Computed values

[DFT-PBEsol] BaOsF6 in R-3, (11-20) surface, 11.2 Å film: maximum local spin moment = 1.144 μB
[vdW-DF-cx] ScNiSi3 in Cmmm, (100) surface, 7.6 Å film (remark: doubtful: it includes the strain energy of another functional's geometry): surface formation energy = 1.84 J/m^2
[DFT-HSE06] ordered Sn0.25Ge0.75Te in Pm: calculated widest DOS gap near the Fermi level EF = 0.565 eV, calculated electronic gap between occupied and empty levels = 0.565 eV
[WC] PdNiSn2 in P-3m1: D(E) averaged from about 0.2 eV below to about 0.2 eV above EF = 0.509 states/eV per atom, Fermi-surface average of vF = 7.246 10⁵ m/s
[DFT-HSE06] Y2Pd4Ga3Ge in P-4m2, neutral Pd vacancy (site 3 of 3), 30-atom cell: D(E) averaged from about 0.4 eV below to about 0.4 eV above EF = 0.416 states/eV per atom
[DFT-PBEsol] Ni2AuCu in P4mm (remark: without LO-TO splitting): ω_max(Γ) = 262 cm^-1
[DFT-HSE06] Ti5Ru6Sb in Immm, (0 0 1) surface plane, film 13.0 angstroms in thickness: D(E) averaged from about 0.2 eV below to about 0.2 eV above EF = 0.432 states/eV per atom
[DFT (LDA)] TiAuIn2 in P4/mmm: calculated band-gap energy = 0.00 eV
[HISS] ordered Cu2ZnSnTe0.5S2.5Se in P1, closely spaced impurity pair (remark: doubtful: it includes the strain energy of another functional's geometry): pairwise interaction energy ΔE_int (positive = repulsive) = 0.061 eV
[DFT-PBEsol] NaRuPb2O6 in P21/c, (0 0 1) surface plane, film 12.1 angstroms in thickness: surface formation energy = 0.64 J/m^2
[SevenNet-0 (machine-learned potential)] Y2Ga2Se in R-3m: arithmetic mean of the Voigt and Reuss shear moduli = 21.27 GPa, E_VRH = 57.65 GPa, elastic stiffness c11 = 97.92 GPa, elastic stiffness c12 = 54.01 GPa, elastic stiffness c13 = 54.27 GPa, elastic stiffness c33 = 79.83 GPa
[r2SCAN+D3(BJ)-ATM+SOC] TaCu5 in P4/mmm, (110) surface, 5.7 Å film: calculated band-gap energy = 0.00 eV
[DFT-r2SCAN] MgScRhZn in F-43m, Pt dopant on a Rh site, 1-in-8 replacement: D(E) averaged from about 0.4 eV below to about 0.4 eV above EF = 0.558 states/eV per atom
[DFT-PBEsol] Pt8PdCu2 in P-1, neutral missing Cu atom, pure-element reservoirs, 33-atom supercell: energy of formation = 1.42 eV
[DFT-r2SCAN] CrN2 in P63/mmc, neutral missing N atom, 54-site supercell: calculated electronic gap between occupied and empty levels = 0.000 eV
[MACE-MPA-0 (machine-learned potential)] Hf3Zn2Pb in P4/mmm (remark: doubtful: it relaxed to a cell whose proportions differ from the given one's by over 8%): incompressibility = 101 GPa
[DFT (LDA)] antifluorite Mg2C, (1 1 1) surface plane, film 15.7 angstroms in thickness: EA = 1.73 eV
[DFT-r2SCAN] ordered In0.25Ga0.5Al0.25As in P-42m, Pb dopant on an In site, 1-in-4 replacement: lattice parameter a = 5.804 Å, cell parameter along the c axis = 5.818 Å, mean dopant–neighbour distance over the 4 closest atoms = 2.740 Å, relative change in volume per atom = 1.516 %
[DFT-PBEsol] NbRuNiAl in I-4m2, Co dopant on a Ru site, 1-in-8 replacement: lattice parameter a = 3.993 Å, cell parameter along the c axis = 6.872 Å, mean dopant–neighbour distance over the 12 closest atoms = 2.671 Å, relative change in volume per atom = -0.802 %
[DFT-r2SCAN] Ta5Si in Cmmm: volumetric mass density = 14.96 g/cm3, mean nearest-neighbour distance = 2.772 Å, lattice parameter a = 4.453 Å, cell parameter along the b axis = 13.36 Å, cell parameter along the c axis = 3.480 Å, average distance from Ta to its 8 nearest neighbors = 2.831 Å; vs experiment: Ta5Si (hexagonal): density = 12.86 g/cm³ (theoretical density)
[DFT-r2SCAN] WMn2Al in Fm-3m, (1 1 0) surface plane, film 4.1 angstroms in thickness: D(E) averaged from about 0.2 eV below to about 0.2 eV above EF = 0.690 states/eV per atom, spin polarization near the Fermi level = -25.78 %, maximum local spin moment = 2.914 μB
[PET-OMAD-S (machine-learned potential)] Ti2SbTe2 in R-3m, neutral Te interstitial, pure-element reservoirs, 35-atom supercell (remark: doubtful: it includes the strain energy of another functional's geometry): energy of formation = 1.64 eV
[r2SCANh] Ca2Ta2O7 in C2/m, vanadium dopant on a Ta site, 1-in-6 replacement: calculated widest DOS gap near the Fermi level EF = 4.724 eV, calculated electronic gap between occupied and empty levels = 4.724 eV
[DFT-r2SCAN] Co3Pt2Ni3 in Pmmm: net spin moment = 1.14 μB per atom